Crystal; Space group; System; Theory; Remark; Result
PbCdSn2Te4; Imma, orthorhombic; -; DFT (r2SCAN); doubtful; D(E) averaged from about 0.4 eV below to about 0.4 eV above EF 0.141 states/eV per atom
TaVN; P3m1, trigonal; Mo replacing Ta (Mo(Ta)), 1/9 substitution; DFT (r2SCAN); -; D(E) averaged from about 0.4 eV below to about 0.4 eV above EF 0.548 states/eV per atom
WSn3S5Se3; Cm, monoclinic; P replacing S (P(S)) (site 1 of 3), 1/10 substitution; hybrid DFT (HSE06); doubtful: the cell isn't fully relaxed; D(E) averaged from about 0.4 eV below to about 0.4 eV above EF 0.189 states/eV per atom
ZrIrPtZn; I-4m2, tetragonal; -; DFT-PBEsol; -; D(E) averaged from about 0.4 eV below to about 0.4 eV above EF 0.312 states/eV per atom
Nb2MnSi2; P4/mbm, tetragonal; -; DFT (r2SCAN); not the ground state; "D(E) averaged from about 0.4 eV below to about 0.4 eV above EF 0.418 states/eV per atom; spin polarization ratio near the Fermi energy 29.54 %; maximum site-projected spin moment 3.459 μ_B"
AgC2S2O6F6; P-1, triclinic; -; rVV10; -; D(E) averaged from about 0.4 eV below to about 0.4 eV above EF 0.157 states/eV per atom
HfPt6Ga; P4/mmm; -; TM; -; D(E) averaged from about 0.4 eV below to about 0.4 eV above EF 0.479 states/eV per atom
SrCa8Mg4; C2/m; Hf substituting for Ca (14-fold site), 1 in 16; N12; -; D(E) averaged from about 0.4 eV below to about 0.4 eV above EF 1.140 states/eV per atom